AgCuCl<sub>2</sub> in P4/mmm, tetragonal
functional: PET-OMat-S (machine-learned potential)
formation energy per atom: -0.41 eV per atom

CrNO<sub>4</sub> in Cmcm, orthorhombic
functional: DFT-PBEsol
formation energy per atom: -0.96 eV per atom

Mg3ZnO4 in Cm
functional: DFT-PBE
formation energy per atom: -2.36 eV per atom

Sc<sub>2</sub>OSeTe in P1, triclinic
functional: MACE-MPA-0 (machine-learned potential)
transverse wave speed c<sub>T</sub> in a polycrystalline solid: 2.100 km s⁻¹
Debye temperature from elastic constants: 256.2 K

ordered Nb<sub>0.5</sub>Ta<sub>0.5</sub>C in P4/mmm, tetragonal
functional: DFT-PBE
bulk modulus: 313 GPa

Fe<sub>2</sub>PtNi in Pmm2, orthorhombic
functional: EAM (force field)
remark: without LO-TO splitting
top zone-centre optical mode: 274 cm^-1

PbZn5S3Se3 in Cm
functional: r²SCAN0
theoretical E<sub>gap</sub>: 2.79 eV

Nb<sub>2</sub>CP MAX phase
functional: MACE-MPA-0 (machine-learned potential)
lowest optical-branch frequency at the BZ center (negative for an imaginary mode): 101.8 cm^-1